Computed values

Task: estimate the PBEsol at r2SCAN's lattice result for C_As-H_i in c-AsB (charge -1, C3v symmetry, local vibrational mode: the 2nd highest of 7 found about its light atoms, a bend or wag of H across its bond to B, 2-fold degenerate) (remark: further local modes may be missing).
Answer: harmonic wavenumber (64-site cell, one k-point) 894 cm-1

Q: What does r2SCAN-D4/SMD//B3LYP-D4 give for hydrolysis of Si(OH)3-OSi(CH3)3 at the Si-O bond by H2O in water (cluster model of a silylated oxide or low-k film) (associative pathway in pure water, 3 extra explicit H2O) (remark: this method missed its lab check; the change with temperature is unreliable)?
A: The log10 of the Eyring rate per bond in s⁻¹ (80 °C, in pure water) is -1.4 and the log10 of the Eyring rate per bond in s⁻¹ (160 °C, in pure water) is -0.7.

Task: estimate the DD-PBE0 on r2SCAN geometries result for an extra W atom in OSG (SiCOH) with a methyl group on every Si (defect charge 0, energetically preferred site of each cell, arithmetic mean over cells) (remark: not checked against measurements; the glass is a bond-switching model).
Answer: solution energy (against a free W atom) -1.87 eV

Task: estimate the DFT-LDA result for an NbOI2-type monolayer of HfOI2 (in a form with no polar shift, on its own relaxed lattice) (remark: not checked against measurements; it has no polar well).
Answer: energy relative to the polar form 0.0 meV per 8-atom cell

Q: What does rev-vdW-DF2 give for SiH3Cl* → SiH3* + Cl* on Br-precovered, Si-terminated tetragonal WSi2(112) (6.4 Br/nm²) (1.24 nm² surface supercell) (remark: the layer has a lower arrangement that the search missed; the surface itself rearranges; the layer rearranges into a higher form than its reference, and a lower one may exist)?
A: The Si-Cl distance in the transition state (breaking bond) is 2.65 Å, the magnitude of the transition state's imaginary frequency (rigid slab) is 58 cm-1, the net Bader charge on the adsorbate in the transition state is -0.44 e and the zero-point correction to the forward barrier is -0.04 eV.

Task: estimate the ωB97M-V/SMD//B3LYP-D4 result for the SiON wet-etch step in which H3PO4 cleaves the Si-O bond of the model cluster SiF3-OSi(NH2)3 in water (extra explicit waters: 3, etchant: 1 M, mechanism: associative) (remark: this method missed its lab check).
Answer: electronic energy of the fourth transition state relative to the separated reactants (H transfer) -92.1 kJ/mol, electronic energy of the fourth intermediate relative to the separated reactants (adduct) -99.7 kJ/mol, electronic energy of the fifth transition state relative to the separated reactants (Si-O breaks) -88.3 kJ/mol and electronic energy of the product complex relative to the separated reactants -111.2 kJ/mol

Task: estimate the r2SCAN meta-GGA result for an O atom (bonded to 3 In and 1 Ga; 2.78 Å from the defect) at an O vacancy (charge 0; the missing O was bonded to 1 In and 2 Ga; nearest metals Ga at 1.5 Å, In at 2.1 Å, Ga at 2.1 Å, In at 3.0 Å and In at 3.5 Å) in amorphous In-Ga-O with In:Ga = 2:1 (remark: such values missed their lab check; a learned potential made the glass).
Answer: quadrupole coupling C_Q of ¹⁷O 2.24 MHz and field-gradient asymmetry η 0.67

Q: What does r2SCAN+rVV10 give for the etch step (*Si)2(*SiF)SiF → the surface without it + SiF2(g) (SiF2 leaving, with its neighbour's F; biaxially strained by +2%) on fluorine-passivated Si(100)-2×1 surface with one fluorine atom on each dimer atom (1.23 nm² supercell) (remark: its k-points omit Γ, so the gap may be too wide)?
A: The highest occupied level of the slab (before the step, relative to vacuum) is -6.90 eV and the lowest unoccupied level of the slab (before the step, relative to vacuum) is -5.51 eV.

Task: estimate the HSE06 hybrid DFT result for Sn on Zr's site in monoclinic ZrO2 in P21/c.
Answer: distance from the Sn atom to its nearest neighbour, O (charge 0) 2.04 Å, displacement of the Sn atom from the lattice site (charge 0) 0.06 Å, distance from the Sn atom to its nearest neighbour, O (charge -2) 2.15 Å and displacement of the Sn atom from the lattice site (charge -2) 0.13 Å

Q: What does r2SCAN meta-GGA give for O_i near the a-ZrO2/a-Al2O3 interface (4.4 Å into amorphous ZrO2 from interface 2, bonded to 2 O + 1 Zr at charge +2 and to 3 Zr at charge -2) (remark: one site in one model; the same calculation in HSE06 missed its lab check)?
A: The effective correlation energy U (charge +1) is 0.72 eV and the effective correlation energy U (charge 0) is 0.61 eV.

Q: What does LAK with a full core hole on r2SCAN geometries give for an O atom (neighbours Ga at 1.81 Å (which has 4 O), Ga at 1.82 Å (4 O), Zn at 2.01 Å (5 O)) in a-InGaZnO4 model prepared by cooling at 3 K/ps (defect-free quenched configuration #6, spectral broadening 1 eV, measured ZnO peak used as the energy calibration standard) (remark: such values missed their lab check; a learned potential made the glass)?
A: The onset of the O K-edge absorption (where the cross-section reaches 0.25 Mb) is 532.52 eV, the centroid of the O K-edge absorption (over 528 to 548 eV) is 538.95 eV, the peak energy of the O K-edge absorption (1st of 2 peaks) is 535.4 eV and the peak energy of the O K-edge absorption (2nd of 2 peaks) is 543.5 eV.

Q: What does r2SCAN meta-GGA give for a Zn atom (bonded to 4 O; 3.07 Å from the defect) at an O vacancy with one H 2.6 Å away (charge -1; as H on metal; the missing O was bonded to 3 In and 1 Zn; the metals nearest to the vacant site are Ga at 1.7 Å, In at 1.7 Å, In at 2.5 Å, In at 2.9 Å and Zn at 3.2 Å) in amorphous mixed oxide of indium, gallium and zinc in the atomic proportions 4:1:1 (remark: such values missed their lab check; a learned potential made the glass; metals trap two of the electrons, and in HSE06 such forms are almost never as stable as charge +1)?
A: The quadrupole coupling C_Q of ⁶⁷Zn is -13.6 MHz and the field-gradient asymmetry η is 0.58.